DFT results

## TaFeLaBaO6 (I-4)
PBEsol results
reflectance at 589 nm: 16.52 %
optical constant n at 589 nm: 2.350
Im(ñ) at 589 nm: 0.196
optical constant n at 193 nm: 2.085
Im(ñ) at 193 nm: 1.215